{"formula": "full-Heusler Co₂ZrGa(110) surface", "sg": "Fm-3m, cubic", "case": "8.5 Å thick", "xc": "r2SCAN", "remark": "doubtful", "work function φ [eV]": 3.94}
{"formula": "trigonal Na₂BaMgN₂O₈", "sg": "P-3, trigonal", "xc": "PBE", "Voigt–Reuss–Hill shear modulus [GPa]": 39.05, "polycrystalline Young's modulus (Hill) [GPa]": 98.44, "elastic modulus C11 [GPa]": 149.5, "elastic modulus C12 [GPa]": 67.29, "elastic modulus C13 [GPa]": 38.73, "elastic modulus C33 [GPa]": 76.45}
{"formula": "Co2Si", "sg": "Pnma", "case": "(001) surface, 10.5 Å film", "xc": "PBEsol", "total magnetic moment per atom [μB per atom]": 0.29}
{"formula": "Al4PAs2Sb", "sg": "R3m", "case": "(11-20) surface, 6.1 Å film", "xc": "PBEsol", "mean nearest-neighbour distance [Å]": 2.438, "film thickness (nucleus to nucleus) [Å]": 4.985, "minimum distance between any two atoms [Å]": 2.323}
{"formula": "Al3P2As", "sg": "Imm2", "case": "S substituting for As, 20% S", "xc": "MS2", "calculated widest band gap in the vicinity of the Fermi level [eV]": 1.890, "calculated energy gap between occupied and unoccupied states [eV]": 0.000}
{"formula": "BeAgGaS3", "sg": "P-1", "xc": "PBEsol", "remark": "doubtful", "reciprocal of the direction-averaged inverse hole effective mass [m₀]": 1.359}
{"formula": "HfZrSe4", "case": "neutral Zr vacancy in a sheet, 24-atom cell", "xc": "r2SCAN", "work function φ [eV]": 6.28}
{"formula": "TiMoTe4", "sg": "P-6m2", "xc": "rev-vdW-DF2", "average DOS within approximately ±0.4 eV of the Fermi level [states/eV per atom]": 0.423}
{"formula": "monoclinic tetrachlorotitanium (TiCl₄)", "sg": "P2/c, monoclinic", "xc": "vdW-DF-cx", "E_form [eV per atom]": -1.90}
{"formula": "orthorhombic hafnium titanate (HfTiO₄)", "sg": "P2₁2₁2, orthorhombic", "case": "(010) facet, 10.1 Å thick", "xc": "PBE", "remark": "doubtful: it includes the strain energy of another functional's geometry", "surface energy γ [J m⁻²]": 1.09}
{"formula": "MgCdZnTe3", "sg": "P63mc", "xc": "PBEsol", "unit-cell parameter a [Å]": 4.465, "unit cell dimension c [Å]": 22.12, "density ρ [g/cm^3]": 5.086, "mean nearest-neighbour distance [Å]": 2.712, "minimum distance between any two atoms [Å]": 2.638}
{"formula": "Sn4S5Se3", "sg": "R3m", "xc": "PBE", "elastic modulus C44 [GPa]": 19.33, "Poisson's ratio (Hill)": 0.237, "aggregate compressional wave velocity V_P [km/s]": 3.730, "transverse acoustic velocity v_T in polycrystalline form [km/s]": 2.190, "θ_D^el [K]": 244.4, "reciprocal of the direction-averaged inverse hole effective mass [m₀]": 0.759}
{"formula": "InGaAs2", "sg": "Amm2", "xc": "PBE", "E_form [eV per atom]": -0.28}
{"formula": "orthorhombic Hf₄Zr₂AlGa", "sg": "Pmm2, orthorhombic", "xc": "r2SCAN", "volume [Å³ per atom]": 20.7}
{"formula": "trigonal Mg₃Se₂Te", "sg": "P-3m1, trigonal", "case": "neutral selenium-on-tellurium antisite (Se_Te), 54 atoms per supercell", "xc": "mBJ", "calculated widest band gap in the vicinity of the Fermi level [eV]": 1.387, "calculated energy gap between occupied and unoccupied states [eV]": 1.387}
{"formula": "TlSe-type thallium indium telluride", "xc": "PET-OMat-S (machine-learned potential)", "Voigt–Reuss–Hill shear modulus [GPa]": 7.73, "polycrystalline Young's modulus (Hill) [GPa]": 20.26, "elastic modulus C11 [GPa]": 25.12, "elastic modulus C12 [GPa]": 15.23, "elastic modulus C13 [GPa]": 8.64, "elastic modulus C33 [GPa]": 46.71}
{"formula": "TiMoAl4", "sg": "Amm2", "case": "Ga substituting for Al (site 3 of 4), 1 in 24", "xc": "PBEsol", "average DOS within approximately ±0.4 eV of the Fermi level [states/eV per atom]": 0.610}
{"formula": "tetragonal YPtGa₃(100) surface", "sg": "I-4m2, tetragonal", "case": "4.1 Å thick", "xc": "PBE", "work function φ [eV]": 4.21}
{"formula": "orthorhombic MnCoB₄", "sg": "Pmm2, orthorhombic", "case": "aluminum substitutional on cobalt (Al_Co), on 1 of 4 sublattice sites", "xc": "PBE", "average DOS within approximately ±0.4 eV of the Fermi level [states/eV per atom]": 0.357}
{"formula": "GaAl3PSb3", "sg": "Cm", "xc": "r2SCAN", "effective mass of electrons [m₀]": 0.13}
{"formula": "orthorhombic InGaP₂(100) surface", "sg": "Pmn2₁, orthorhombic", "case": "4.0 Å thick", "xc": "PBE", "surface energy γ [J m⁻²]": 0.45}
{"formula": "rhombohedral ZrNb₃C₄(11-20) surface", "sg": "R-3m, rhombohedral", "case": "4.8 Å thick", "xc": "r2SCAN", "surface energy γ [J m⁻²]": 3.40}
{"formula": "orthorhombic lead monoselenide (PbSe)", "sg": "Cmcm, orthorhombic", "case": "atomically thin sheet, 4 ML", "xc": "rev-vdW-DF2", "remark": "doubtful", "effective mass of electrons [m₀]": 0.11}
{"formula": "tetragonal Ag₂BrCl", "sg": "P4/mmm, tetragonal", "xc": "PBEsol", "remark": "doubtful: it includes the strain energy of another functional's geometry", "E_mix (ref. AgBr and AgCl, both Fm-3m) [meV atom⁻¹]": 5.728}